DFT results

Q: What does r2SCAN give for a random substitutional alloy of (Y₀.₇₅Sc₀.₂₅)₂Si₂O₇ (C2/m, monoclinic)?
A: The enthalpy of mixing is 6.0 meV atom⁻¹, the interaction parameter of mixing Ω_mix is 0.175 eV per shared site, the density is 3.87 g/cm³ and the excess volume relative to Vegard's law is -0.1 %.

Task: estimate the HSE06 result for a cerium-on-lithium substitution in Li₈N₂Se (I4₁md, tetragonal) (site at 0 0 0.42, multiplicity 4, Wyckoff letter a).
Answer: (3+/2+) charge transition level above the VBM 1.12 eV, (3+/2+) charge transition level below the CBM 1.88 eV, (2+/0) charge transition level above the VBM 2.81 eV, (2+/0) charge transition level below the CBM 0.19 eV, (0/2-) charge transition level above the VBM 2.99 eV and (0/2-) charge transition level below the CBM 0.01 eV

Q: What does HSE06 give for a germanium–nitrogen defect pair (Ge_Y–N_O) in cubic yttrium(III) oxide?
A: The (4+/3+) charge transition level above the VBM is 1.28 eV, the (4+/3+) charge transition level below the CBM is 4.38 eV, the (3+/+) charge transition level above the VBM is 1.85 eV, the (3+/+) charge transition level below the CBM is 3.80 eV, the (+/0) charge transition level above the VBM is 2.09 eV and the (+/0) charge transition level below the CBM is 3.56 eV.

Task: estimate the r2SCAN result for a (001)-oriented surface of CuNbRh₂ (P4/mmm, tetragonal) (outermost layer half a layer of Rh, subsurface NbCu).
Answer: WF 4.28 eV

Q: What does r²SCAN with HSE06 band edges give for an oxygen monovacancy in InO₁₂P₂STa (Cc, monoclinic) (4a position (0.44, 0.45, 0.36), optimal growth conditions for forming this defect) (remark: further charges may be stable)?
A: The E_f(q = +2, E_F = E_VBM) is -3.71 eV, the E_f(q = +1, E_F = E_VBM) is 0.17 eV and the E_f(q = 0, E_F = E_VBM) is 2.32 eV.

Task: estimate the r²SCAN with HSE06 band edges result for an oxygen self-interstitial in Ba₅O₉Pt₂ (P321, trigonal) (at the allowed chemical potentials that minimize its formation energy) (remark: further charges may be stable).
Answer: E_f(q = 0, E_F = E_VBM) 1.58 eV, E_f(q = -1, E_F = E_VBM) 3.04 eV and E_f(q = -2, E_F = E_VBM) 4.50 eV

Q: What does r²SCAN with HSE06 band edges give for an oxygen monovacancy in ClH₂O₆RbSe₂Zn (P2/c, monoclinic) (Wyckoff position 4g (0.03, 0.22, 0.93), chemical potential limit giving the lowest defect formation energy) (remark: further charges may be stable)?
A: The E_f(q = +2, E_F = E_VBM) is -2.27 eV, the E_f(q = +1, E_F = E_VBM) is -0.59 eV and the E_f(q = 0, E_F = E_VBM) is 1.57 eV.

Q: What does r2SCAN give for a vacancy–hydrogen defect pair (V_Si–Hᵢ) in disilicon dinitride oxide (Cmc2₁, orthorhombic) (remark: the host may rearrange around v_Si–H_i(0); the host may rearrange around v_Si–H_i(-1); v_Si–H_i(0) may not be converged)?
A: The metastable (0/-) charge transition level above the VBM is 1.37 eV.